DFT results

V_O–S complex near the a-HfO2/a-In2O3 interface, 0.6 angstroms inside the In2O3 (amorphous) from interface 1 / r²SCAN (remark: one site in one model; a metastable level in HSE06; the glass itself may hold the carrier; includes a wider rearrangement of the stack; its depth differs with its charge; the same calculation in HSE06 missed its lab check) / trap energy ET − EV for the +1/0 transition, with respect to the a-In2O3 valence band: 0.53 eV